Computed values

orthorhombic ordered Sn₀.₄Si₀.₆ (Imm2) by DFT (LDA) -> atomic volume 25 Å³ per atom